Al₂NiCo₅ (I4/mmm, #139) by PBEsol => DOS within ~0.4 eV of EF 1.336 states/eV per atom, DOS spin polarization near EF -63.23 %, shear modulus (VRH average) 60.96 GPa, Young's modulus (Voigt–Reuss–Hill average) 166.4 GPa, maximum phonon frequency at Γ (simulation cell) 376.4 cm^-1, largest atomic spin magnetic moment 1.327 μB
YLa₃O₈ (Cm, #8) by MACE-MPA-0 (machine-learned potential) => bulk modulus B0 103 GPa